{"compound": "a Si vacancy near the interface of nitrided SiO2 on the polar faces of 4H-SiC", "system": "0.6 Å into the 4H-SiC from interface 1, the Si face, (0001), of 4H-SiC against nitrided SiO2, at a site bonded to 3 C + 1 N", "method": "DFT-HSE06", "remark": "one site in one model; a broken-symmetry spin state; this method missed its lab check", "effective correlation energy U (negative for negative-U behavior), charge state -2 [eV]": 0.93}
{"compound": "C interstitial close to the Si(001)/Si4O5N2 interface", "system": "0.7 Å into the Si from interface 2, bonded to 1 H + 3 Si at charge +2, bonded to 3 Si at charge -2", "method": "DFT-HSE06", "remark": "one site in one model; includes a wider rearrangement of the stack; its rebonding leaves an atom further out short of a bond; not converged with the cell's size; this method missed its lab check", "effective correlation energy U (negative for negative-U behavior), charge state -1 [eV]": 0.20}
{"compound": "V_Ga near the interface of HfO2 with the (0001) face of GaN", "system": "GaN side of interface 1, the Ga-face (0001) of GaN facing HfO2, 6.1 Å in, 4 N neighbours", "method": "DFT-r2SCAN", "remark": "one site in one model; the defect moves or rebonds away from this site; the same calculation in HSE06 missed its lab check", "effective correlation energy U (negative for negative-U behavior), charge state +3 [eV]": 0.73}
{"compound": "Ge vacancy near the interface of pseudomorphic Si on Si0.75Ge0.25(001)", "system": "2.1 Å from interface 1 on the Si0.75Ge0.25 side, site with 4 Si neighbors", "method": "DFT-r2SCAN", "remark": "one site in one model; a nearby site is lower; a lower state of another sort isn't counted; the same calculation in HSE06 missed its lab check", "effective correlation energy U (negative for negative-U behavior), charge state +1 [eV]": 0.15, "effective correlation energy U (negative for negative-U behavior), charge state 0 [eV]": 0.38, "effective correlation energy U (negative for negative-U behavior), charge state -1 [eV]": 0.13}
{"compound": "near-interface V_O, SiO2 on Si-strained Si0.75Ge0.25(110)", "system": "within a-SiO2, 4.3 Å beyond interface 1, first shell of 2 Si", "method": "TASK", "remark": "one site in one model; the same calculation in HSE06 missed its lab check", "effective correlation energy U (negative for negative-U behavior), charge state +1 [eV]": -2.43}
{"compound": "O interstitial close to the Si(001)/HfSiO4 interface", "system": "0.5 Å deep on the Si side of interface 2, lower Si(001)/HfSiO4, 3 Si bonds at q = +2, 2 Si bonds at q = -2", "method": "TASK", "remark": "one site in one model; its rebonding leaves an atom further out short of a bond; not converged with the cell's size; its depth differs with its charge; the same calculation in HSE06 missed its lab check", "effective correlation energy U (negative for negative-U behavior), charge state 0 [eV]": 7.04}
{"compound": "interstitial copper near the Si(001)/SiO2 interface (model 2)", "system": "2.7 Å into the Si from interface 1, bonded to 1 O + 6 Si at charge +1, bonded to 1 O + 1 Si at charge -1", "method": "TASK", "remark": "one site in one model; includes a wider rearrangement of the stack; its depth differs with its charge", "effective correlation energy U (negative for negative-U behavior), charge state 0 [eV]": -0.24}
{"compound": "V_Si near the interface of SiO2 on a strain-relaxed Si0.25Ge0.75(001) substrate", "system": "1.0 Å into the Si0.25Ge0.75 from interface 1, at a site bonded to 1 Ge + 1 O + 2 Si", "method": "DFT-HSE06", "remark": "one site in one model; a nearby site is lower; a lower state of another sort isn't counted; includes a wider rearrangement of the stack; its rebonding leaves an atom further out short of a bond; not converged with the cell's size; this method missed its lab check", "effective correlation energy U (negative for negative-U behavior), charge state -1 [eV]": 0.39}
{"compound": "W substituting for Ga near the a-HfO2/a-InGa3Zn2O8 interface", "system": "within a-InGa3Zn2O8, 0.9 Å beyond interface 2, first shell of 4 O", "method": "DFT-r2SCAN", "remark": "one site in one model; includes a wider rearrangement of the stack; not converged with the cell's size", "effective correlation energy U (negative for negative-U behavior), charge state +2 [eV]": 0.59}
{"compound": "near-interface V_Ga for Si3N4 on polar-face Al0.25Ga0.75N", "system": "distance into Al0.25Ga0.75N from interface 1 of 5.8 Å, interface 1 being the metal-polar (0001) face of Al0.25Ga0.75N against Si3N4, neighbours 4 N", "method": "HISS", "remark": "one site in one model; the same calculation in HSE06 missed its lab check", "effective correlation energy U (negative for negative-U behavior), charge state -1 [eV]": 0.59, "effective correlation energy U (negative for negative-U behavior), charge state -2 [eV]": 0.39}